Simulation summary

the gas-phase dissociative ionization e⁻ + TiCl3(dmae) → TiCl3 + dmae⁺ (rearranged) + 2 e⁻, dmae: 2-dimethylaminoethoxo | r2SCAN-D4//ωB97X-D3(BJ) (remark: not checked against measurements) | 0 K thermochemical threshold energy 9.40 eV
gas-phase ion-pair formation e⁻ + Si(NMe2)(OMe) → Si(OMe)⁻ + NMe2⁺ (rearranged) + e⁻ | CCSD(T)//ωB97X-D3(BJ) (remark: not checked against measurements) | 0 K thermochemical threshold energy 9.29 eV
gas-phase dissociative electron attachment e⁻ + Cu(nacnac)(PF3) → Cu(PF3) + nacnac⁻, nacnac: N,N'-dimethyl-2,4-pentanediiminato | r2SCAN-D4//ωB97X-D3(BJ) (remark: not checked against measurements) | 0 K thermochemical threshold energy 2.96 eV
gas-phase dissociative electron attachment e⁻ + IrCp(vtms)(CO) → IrCp(CO)⁻ + SiMe3(vinyl), vtms: vinyltrimethylsilane | PBE0-D3(BJ)//ωB97X-D3(BJ) (remark: not checked against measurements) | 0 K thermochemical threshold energy 1.24 eV